DFT results

Ag4Cu5, (001) thin film, t_film ≈ 12 Å, surface ∥ parent {531}_cubic, outermost Ag → Rh by HSE06 → theoretical band gap Eg 0.0 eV
MgBeGe2P4 (I-4, no. 82) by PET-OMat-S (machine-learned potential) → Hill shear modulus 42.12 GPa, Hill-averaged Young's modulus 105.5 GPa, elastic stiffness c11 109.3 GPa, elastic stiffness c12 51.31 GPa, elastic stiffness c13 51.81 GPa, elastic stiffness c33 112.7 GPa
WPd12Sn3 (P4/mmm, no. 123), neutral Pd vacancy (VPd) (site 3 of 5), pure-element reservoirs, 32-atom supercell by r2SCAN → defect formation energy 1.3 eV
Y2AuP2O (C2/m, no. 12), (110) facet, film thickness 11.5 Å by HSE06 → EA 2.8 eV
La2ZnN2 (I4/mmm), C substituting for N, 1 in 10 by SevenNet-l3i5 (machine-learned potential) → substitution energy E_sub 2.7 eV
Ga4AlN2P3 (R3m, no. 160), (11-20) facet, film thickness 3.6 Å by r2SCAN+SOC → ionization potential 6.0 eV
Ti3Sn (Cmcm, no. 63), (110) facet, film thickness 10.0 Å by r2SCAN → surface energy γ 1.6 J/m²
AsS2, isolated sheet by HISS → theoretical largest Eg near the Fermi energy 3.014 eV, theoretical electronic gap between occupied and empty levels 3.014 eV
RhPdO2 (R-3m), (10-10) surface, 5.2 Å film by HSE06 → work function 5.2 eV
Cs2IrOCl5 (Cmcm, no. 63), neutral Cl interstitial (Cl_i), pure-element reservoirs, 36-atom supercell by PET-OMat-S (machine-learned potential) → defect formation energy -0.1 eV
Sr4Ca4Si3Ge (I4mm, no. 107) by r2SCAN → harmonic average of the effective mass of holes over crystal directions 0.417 m_e, enthalpy of mixing ΔH_mix from the P4/nmm end members SrCaGe and SrCaSi 0.017 meV/atom, Poisson's ratio from the Hill-averaged bulk and shear moduli 0.252, polycrystalline longitudinal sound velocity 4.581 km/s, S-wave velocity of the polycrystalline material 2.639 km/s, ΘD (elastic) 276.4 K
MnNi3Zn2 (P-3m1, no. 164) by PBEsol → elastic stiffness c44 34.80 GPa, largest on-site spin moment 3.262 μ_B
Ga2BN3 (Imm2, no. 44), (100) facet, film thickness 7.4 Å by r2SCAN+rVV10 → theoretical direct band gap 2.213 eV
TaRhGe (Pnma, no. 62) by PBEsol → average volume per atom 15 Å^3/atom
Zn6Se5Te (P31m, no. 157), (10-10) facet, film thickness 18.1 Å by PBEsol → EA 3.9 eV
Bi2S2Te (R3m) by PET-OMAD-S+D3(BJ) (machine-learned potential) → Hill shear modulus 21.57 GPa, Hill-averaged Young's modulus 56.02 GPa, elastic stiffness c11 79.26 GPa, elastic stiffness c12 25.59 GPa, elastic stiffness c13 37.05 GPa, elastic stiffness c33 60.48 GPa
Na3Ca3AlSb4 (P6_3mc, no. 186) by DD-RSH-CAM → theoretical largest Eg near the Fermi energy 1.161 eV, theoretical electronic gap between occupied and empty levels 1.161 eV
CeCoSi2 (Cmcm), Ge substituting for Si (3-fold site), 1 in 16 by SOGGA → substitution energy E_sub 0.2 eV
Ta2Se (P4/nmm, no. 129), isolated sheet, 1L nanosheet by rMS-RPBEl → work function 3.5 eV
TaMoN2 (P-3m1, no. 164), (11-20) facet, film thickness 5.7 Å by r2SCAN → surface energy γ 2.5 J/m²
BeHgZn3Te5 (Imm2, no. 44), (100) facet, film thickness 8.5 Å by r2SCAN → ionization potential 5.2 eV
V6CrOs5 (Immm, no. 71) by r2SCAN → crystallographic density Dx 13.61 g cm⁻³, average nearest-neighbor distance 2.550 Å, lattice parameter a 4.215 Å, lattice parameter b 5.980 Å, lattice constant c 12.67 Å, mean interatomic distance between osmium and its 8 nearest neighbouring atoms 2.596 Å
8H-ZnS by HSE06 → theoretical largest Eg near the Fermi energy 3.413 eV, theoretical electronic gap between occupied and empty levels 3.413 eV [measured: band gap 3.83 eV (8H)]
ZrTi3Au4 (P4mm, no. 99), neutral Zr vacancy (VZr), 32-atom simulation cell by r2SCAN → DOS within ~0.4 eV of EF 0.694 states/eV per atom